compound, system, functional, remark, result
BH2OH/Mo(110), -, optB88-vdW//rev-vdW-DF2, the same calculation in rev-vdW-DF2 missed its lab check, "Ead (negative = bound) -2.05 eV; E_form (ref. BH3(g), H2O(g), H2(g)) -3.50 eV"
"adsorbed SiF2 on TMS-capped α-cristobalite SiO2(101), 2.4 O-TMS/nm² and 2.4 OH/nm²", "coverage 0.61 per nm², intact", rev-vdW-DF2//r²SCAN+rVV10, "not checked against measurements; distant slab atoms move, so it may depend on the cell's size; one of several forms of this termination; at best metastable, as a reacted form is lower in r2SCAN+rVV10", "energy of adsorption, negative when adsorption is favorable -0.54 eV"